Computed values

Sc2YN3 (space group #164), Vac_{Sc}^{0} defect (site 2 of 3), 36-atom cell by PBE (remark: doubtful: the moment doesn't fit the electron count, so bands are partly filled on this k-mesh) -> net spin magnetic moment per cell 1.963 μ_B, maximum site-projected spin moment 0.246 μ_B
TaAsP (space group C2/m), (100) surface, 8.0 Å film by MACE-MPA-0+D3(BJ) (machine-learned potential) -> surface energy per unit area 1.87 J/m²
MgGeO3 (magnesium metagermanate) (space group #12) by TPSS (remark: doubtful) -> hole conductivity effective mass (directional harmonic mean) 2.829 m0
Ge3C (space group #10) by r2SCAN -> density of states N(E) averaged over approximately E_F ± 0.4 eV 0.148 states/eV per atom
ordered Sn0.4Ge0.6 (space group #8) by LDA (remark: doubtful: it includes the strain energy of another functional's geometry) -> enthalpy of formation 0.05 eV atom⁻¹
T2-Al2MgC2(10-11), 7.9 Å film by r2SCAN -> valence band maximum below the vacuum level 3.65 eV
Sn3SiGe4 (space group Cm), neutral Sn-on-Si antisite, under -0.5% of biaxial strain in the (11-20) plane (on the ordered crystal's own axes), 32-atom cell, from the pure elements by r2SCAN (remark: doubtful: it includes the strain energy of another functional's geometry) -> ΔE_f -0.53 eV
NiPdCoFe3(010) (space group #38), 7.3 Å film by PBEsol -> magnetization M 1.82 μ_B/atom
2H-molybdenum diselenide, Bi_{Mo} defect, 1 in 8 by PBEsol (remark: doubtful: it includes the strain energy of another functional's geometry) -> substitution energy E_sub 5.33 eV
SnBaNaKO4 (space group #2) by PBE+D3(BJ) -> electron effective mass m* 0.34 m0
face-centered cubic iridium(110), 12.2 Å film by r2SCAN+rVV10 -> density of states N(E) averaged over approximately E_F ± 0.2 eV 1.238 states/eV per atom
ordered Si0.5Ge0.5 (space group #160), Mn_{Si} defect (next to 1 Ge and 3 Si), under +2.4% of biaxial strain in the (0001) plane ({111} on the underlying cubic axes), 12.5% Mn by PBEsol -> a-axis lattice constant 8.044 Å, lattice parameter c 9.459 Å, mean dopant–neighbour distance over the 4 closest atoms 2.397 Å, relative change in volume per atom -0.806 %
B2 MnV(110), 4.1 Å film by PBE (remark: doubtful) -> computed band gap 0.00 eV
Co2Cu (space group I4/mmm), (110) surface, 3.6 Å film by PBE -> surface energy per unit area 2.07 J/m²
BiSbTe3 (space group #160), isolated sheet, 1 layer by PBE+D3(BJ) -> hole conductivity effective mass (directional harmonic mean) 0.369 m0
Zr3WSe8 (space group #25) by rev-vdW-DF2 -> crystallographic density D_x 6.333 g/cm^3, average nearest-neighbor distance 2.646 Å, a-axis lattice constant 3.569 Å, unit-cell parameter b 12.83 Å, lattice parameter c 6.238 Å, avg. distance from Zr to its 6 NNs 2.697 Å